Simulation summary

* initially clean Si(100)-p(2×2) (asymmetric dimers) with 3.4 HF/nm² added, recoil ejection of F from the surface, fluorine at the very top of the slab, attached through 1 F–Si bond, recoiling perpendicularly outward, 0 K, 1.18 nm² cell: r²SCAN+rVV10 on r²SCAN geometries (remark: the same calculation in r2SCAN missed its lab check on differences between elements' cohesive energies) frozen-atom removal energy (to take neutral F far away with every atom frozen) 5.84 eV